Computed values

## MgAgZn2 in I-4m2, neutral Ag-on-Mg antisite, 32-atom cell
DFT-PBEsol results
density of states within about 0.4 eV of the Fermi energy: 0.255 states/eV per atom

## CaLa4Se5 in I4/m, Cl substituting for Se (next to 1 Ca and 5 La), 1 in 15
DFT-PBEsol results
density of states within about 0.4 eV of the Fermi energy: 0.540 states/eV per atom

## Sc4Ge3 in I-43d, Sn substituting for Ge, dopant: Sn, 16.7%
HISS results
density of states within about 0.4 eV of the Fermi energy: 0.356 states/eV per atom

## dimolybdenum carbide (Mo2C) in P-31m, P substituting for C (site 2 of 2), substitution level 1/9
r2SCAN+SOC results
density of states within about 0.4 eV of the Fermi energy: 0.645 states/eV per atom

## WC-type ruthenium monoboride
rSCAN results
density of states within about 0.4 eV of the Fermi energy: 0.289 states/eV per atom

## LaAgGa2Al in I-4m2, neutral interstitial Ag, supercell of 25 atoms
DFT-PBEsol results
density of states within about 0.4 eV of the Fermi energy: 0.271 states/eV per atom

## Ti4Mo2Si5 in C2/c, As substituting for Si (next to 4 Mo, 2 Si and 4 Ti), substitution level 1/20
DFT-HSE06 results
density of states within about 0.4 eV of the Fermi energy: 0.318 states/eV per atom

## PdZrMoSe6 in Cm
optB88-vdW results
density of states within about 0.4 eV of the Fermi energy: 0.305 states/eV per atom

## BaAgIn6 in P4/mmm
DFT-PBEsol results
density of states within about 0.4 eV of the Fermi energy: 0.331 states/eV per atom

## In3PSb2 in P-3m1
r2SCAN+SOC results
density of states within about 0.4 eV of the Fermi energy: 0.453 states/eV per atom

## Nb4N5 in I4/m
HISS results
density of states within about 0.4 eV of the Fermi energy: 0.142 states/eV per atom

## Ba2Zn4In3Sn in P-4m2, Al substituting for Zn (site 2 of 3), 1 in 16
DFT-PBEsol results
density of states within about 0.4 eV of the Fermi energy: 0.408 states/eV per atom

## V5S4 in I4/m, I substituting for S, substitution level 1/12
DFT-HSE06 results
density of states within about 0.4 eV of the Fermi energy: 0.410 states/eV per atom

## Y3IrPd2Al3 in P31m, neutral Al-on-Y antisite, 27-atom cell
DFT-HSE06 results
density of states within about 0.4 eV of the Fermi energy: 0.512 states/eV per atom

## D022 TaPd3 in I4/mmm, Y substituting for Pd (site 2 of 2), 1 in 27
DFT-r2SCAN results
density of states within about 0.4 eV of the Fermi energy: 0.491 states/eV per atom

## InSnO2 in C2/m
DFT-r2SCAN results
density of states within about 0.4 eV of the Fermi energy: 0.124 states/eV per atom
G_Hill: 48.88 GPa
Hill-averaged Young's modulus: 129.2 GPa
Poisson's ratio (Voigt–Reuss–Hill average): 0.322
polycrystalline longitudinal elastic wave velocity vl: 5.161 km/s
transverse acoustic velocity vT in polycrystalline form: 2.644 km/s